Computed values

At the r2SCAN level, a Zn atom (with a share of the trapped electrons; neighbours O at 1.95, 2.08 and 2.13 Å; nearest metal Ga at 2.40 Å; 1.39 Å from the defect) at an O vacancy (charge 0; the missing O was bonded to 2 Ga and 1 Zn; nearest metals Zn at 1.4 Å, Ga at 1.7 Å, Ga at 3.0 Å, Ga at 3.1 Å and Ga at 3.4 Å) in a-Ga-Zn-O (cation ratio Ga:Zn = 1:1) (remark: a learned potential made the glass) shows a change in atomic-sphere s occupancy Δn$_{s}$ (same atom, with the defect minus without) of 0.07.
At the r2SCAN level, a Ga atom (with a share of the trapped electrons; neighbours O at 1.90, 1.97 and 2.02 Å; nearest metal In at 3.17 Å; 1.74 Å from the defect) at an O vacancy (charge 0; the missing O was bonded to 1 In and 2 Ga; nearest metals Ga at 1.7 Å, Ga at 2.0 Å, In at 2.4 Å, In at 2.9 Å and Ga at 3.7 Å) in a-In-Ga-O (cation ratio In:Ga = 2:1) (remark: a learned potential made the glass; it may ionize in a larger cell) shows a change in atomic-sphere s occupancy Δn$_{s}$ (same atom, with the defect minus without) of 0.14.